When SrCaMgTeO6 (space group Cm) is calculated with r2SCAN+D3(BJ)-ATM (remark: doubtful: the cell and its end members may not have kept one structure), the mixing enthalpy with respect to C2/m Sr2MgTeO6 and C2/m Ca2MgTeO6 is 10.08 meV per atom.